Computed values

At the PBE level, BaSrTi2O6 (BST50) [Fm-3m] shows a volume of 12.7 Å³ per atom.
According to Tersoff (force field), Ge3Si [P3m1] (+3.6% uniaxial deformation along [11-20]) has a volume of 22.4 Å³ per atom.